Calculated properties

According to rev-vdW-DF2, the band of the symmetric C-H stretch of CH3 bonded to N (6 modes per cell) at the reacting site after the step Ge-O-H* + Hf(NMe2)4 → Ge-O-Hf(NMe2)3* + HNMe2 (earlier: GeCl4 binds at O-H and loses Cl as HCl, then H2O replaces the grafted group's Cl with OH, releasing HCl (three times)) on (101) surface of α-cristobalite SiO2 with 4.9 Q³ silanols/nm² (1.6 nm² cell) (remark: not checked against measurements; the product may have lower forms) has an IIR per cell (E ⊥ surface) of 220 km/mol.